Calculated properties

substrate-free Hf0.5Zr0.5O2 film 6 cation layers thick, cut parallel to the (001) plane of the monoclinic P21/c crystal, Hf and Zr in alternate planes, 1×2 cell, bare
functional: HSE06 on r2SCAN+rVV10 geometries
remark: not checked against measurements
E_surf (mean of both faces): 1.42 J m-2
E_rel (reference: bulk monoclinic P21/c): 394.0 meV per cation
polymorph energy of the bulk from which the slab was cut, measured from the monoclinic (P21/c) bulk: 0.1 meV per cation
absolute difference in E_vac between the top and bottom surfaces: 0.01 eV

free-standing rutile (P42/mnm) TiO2(101) slab with 6 cation layers, 2×1 cell, with 5 H2O taken up on each face per 50 Å² cell
functional: LDA on r2SCAN+rVV10 geometries
remark: the same calculation in r2SCAN+rVV10 missed its lab check
E_surf (mean of both faces, relative to the crystal and free H2O at 0 K): -1.05 J m-2
ΔE_ads per H2O vs. the bare slab (exothermic if negative): -1.509 eV

substrate-free HfO2 film 6 cation layers thick, cut parallel to the (100) plane of the monoclinic P21/c crystal, in-plane lattice relaxed, with areas as cut, bare
functional: PBEsol on r2SCAN+rVV10 geometries
remark: not checked against measurements
E_surf (mean of both faces): 1.81 J m-2
E_rel (reference: bulk monoclinic P21/c): 513.2 meV per cation
absolute difference in E_vac between the top and bottom surfaces: 0.00 eV

a free-standing (101) film of 3 cation layers cut from tetragonal (P42/nmc) ZrO2, indexed on a 3.6 × 3.6 × 5.2 Å cell, with 4 H2O taken up on each face per 45 Å² cell
functional: LDA on r2SCAN+rVV10 geometries
remark: the same calculation in r2SCAN+rVV10 missed its lab check
E_surf (mean of both faces, relative to the crystal and free H2O at 0 K): -0.66 J m-2
ΔE_ads per H2O vs. the bare slab (exothermic if negative): -1.463 eV

unsupported 8-cation-layer slab model of the (110) surface of cubic fluorite CeO2 (Fm-3m), at -2% biaxial strain, bare
functional: r2SCAN on r2SCAN+rVV10 geometries
remark: not checked against measurements
E_surf (mean of both faces, relative to the equally strained crystal): 1.20 J m-2
energy relative to the bulk cubic (fluorite, Fm-3m) phase without strain: 413.2 meV per cation
energy of the equally strained crystal that it was cut from relative to the bulk cubic (fluorite, Fm-3m) phase without strain: 37.7 meV per cation
absolute difference in E_vac between the top and bottom surfaces: 0.00 eV

isolated slab of 6 cation layers cut parallel to the (100) plane of β-Ga2O3 (space group C2/m), indexed on a 12.2 × 3.0 × 5.8 Å cell, 2×1 cell, with 2 × (O replaced by NH) on each face per 35 Å² cell
functional: LDA on r2SCAN+rVV10 geometries
remark: not checked against measurements
E_surf (mean of both faces, relative to the crystal and free NH3 and H2O at 0 K): 1.02 J m-2
energy relative to the bulk β (C2/m) phase and free NH3 and H2O at 0 K: 187.4 meV per cation
E_sub per O replaced by NH (referenced to the clean slab, NH3 consumed, H2O formed, negative if favored): 0.270 eV

free-standing rutile (P42/mnm) SnO2(100) slab with 5 cation layers, bare
functional: one-shot HSE06 on r2SCAN+rVV10 orbitals and geometries
remark: not checked against measurements
E_surf (mean of both faces): 1.34 J m-2
energy relative to bulk rutile (P42/mnm): 508.9 meV per cation

(100)-cut slab of θ-Al2O3 (C2/m) with 6 cationic layers and vacuum on both sides, indexed on a 11.8 × 2.9 × 5.6 Å cell, 2×1 cell, with 3 H2O taken up on each face per 33 Å² cell
functional: r2SCAN+rVV10
remark: this method missed its lab check
E_surf (mean of both faces, relative to the crystal and free H2O at 0 K): -0.30 J m-2
ΔE_ads per H2O vs. the bare slab (exothermic if negative): -0.882 eV

PtSi [Pnma], (101) surface, outer planes as cut: Pt/Pt/Si/Si at depths of 0.0/0.1/0.2/0.9 Å, axes: 5.7 × 3.6 × 6.0 Å
functional: r2SCAN+rVV10//rev-vdW-DF2
remark: not checked against measurements
E_surf: 1.69 J m-2

RuAl [Pm-3m], (430) surface, unreconstructed, vicinal to (110), lowest-energy edge termination in PBEsol at midway chemical potentials, whose least coordinated atom is Al with 8 neighbours, with 0.5 more Al atoms per period than the crystal and its terraces would have
functional: LDA on rescaled PBEsol geometries
remark: not checked against measurements
E_surf (chemical potentials midway between the pure elements' limits): 2.47 J m-2